DFT results

| formula | space group | method | ΔH_f [eV/atom] |
|---|---|---|---|
| SnSr2Se4 | I41/a | r²SCAN | -1.53 |
| WCrO3F | C2 | r²SCAN+U | -2.28 |
| C5H3O2N2Cl | P1 | r²SCAN+D4 | -0.06 |
| ZrSc3 | Pm-3m | PBE | 0.04 |
| spinel Cr2ZnS4 | - | r²SCAN | -1.07 |
| ordered In0.5Al0.5I2 | I41/a | optB86b-vdW | -0.59 |
| ZnMn2Sr3P4 | P3m1 | r²SCAN+rVV10 | -0.95 |
| Cs2CuNiO4 | P42/m | r²SCAN+U | -1.00 |
| Cr2Cs3H3F6 | Cm | r²SCAN+rVV10 | -2.21 |
| Li3Fe2V3O8 | C2/m | r²SCAN+U | -2.20 |
| TlAlO2 | P213 | HSE06 | -2.16 |
| Sn2Pd2VSc | I-42d | r²SCAN | -0.54 |